First-principles data

Q: What does r2SCAN+rVV10 give for KRbSe5 (space group Cm, no. 8)?
A: The cell volume per atom is 29.3 Å³ per atom.